Task: estimate the GGA-PBEsol result for orthorhombic KHg2AlS4(100) surface (I222, No. 23) (12.8 Å thick layer).
Answer: electron affinity 4.1 eV

Q: What does GGA-PBEsol give for hexagonal WRu5(10-10) surface (P-62m, No. 189) (4.1 Å thick layer)?
A: The surface energy σ is 3.5 J m-2.

Task: estimate the GGA-PBEsol result for rhombohedral YNi4Ga2Al(11-20) surface (R-3m, No. 166) (10.0 Å thick layer).
Answer: theoretical band gap 0.0 eV

Q: What does r²SCAN give for the point defect Hf_Sc (next to 2 In and 10 Sc) in cubic Sc7In (Fm-3m, No. 225) (1/28 substitution) (remark: doubtful: the average over energy may be far from the value at the Fermi level itself, and can even change the other way)?
A: The electronic DOS in a window of about ±0.4 eV centered on the Fermi energy is 1.364 states/eV per atom.

Q: What does GGA-PBEsol give for monoclinic Sc4SnGeSe2 (P2/m, No. 10)?
A: The mean atomic volume is 21 Å^3/atom.

Task: estimate the PBEsol+SOC result for Ag substituting for Si in SiN2 (Pa-3) (1 in 16).
Answer: total magnetization of the cell 0.999 Bohr magnetons, largest local spin magnetic moment μ_spin 0.290 Bohr magnetons and largest orbital moment magnitude on any atom 0.014 Bohr magnetons

Q: What does r²SCAN give for monoclinic In2Ga2Al3As7 (Cm, No. 8)?
A: The theoretical max. energy gap near EF is 1.231 eV and the theoretical E_gap (HOMO-LUMO) is 1.231 eV.

Task: estimate the r²SCAN result for monoclinic C2S(001) surface (C2/c, No. 15) (5.9 Å thick layer).
Answer: ionization potential (IP) 6.7 eV

Q: What does PET-OMat-S (machine-learned potential) give for Ti2NbC (C2/m)?
A: The VRH shear modulus G is 42.89 GPa, the E_Hill is 116.8 GPa, the Hill-averaged Poisson ratio is 0.361, the polycrystalline longitudinal elastic wave velocity vl is 5.847 km s⁻¹, the speed of sound (shear waves, polycrystal) is 2.726 km s⁻¹ and the θD from the mean sound velocity is 375.3 K.

Task: estimate the revPBE0 result for monoclinic Ba4Sr3MgSi4 (Pm, No. 6).
Answer: theoretical band gap 1.2 eV

Q: What does GGA-PBEsol give for Cl substituting for C (site 2 of 2) in HfNb2Ti3C6 (C2/m) (1 in 18)?
A: The electronic DOS in a window of about ±0.4 eV centered on the Fermi energy is 0.283 states/eV per atom.

Task: estimate the GAM result for tetragonal HgGeSb2(110) surface (I-42d, No. 122) (11.2 Å thick layer).
Answer: surface energy σ 0.3 J m-2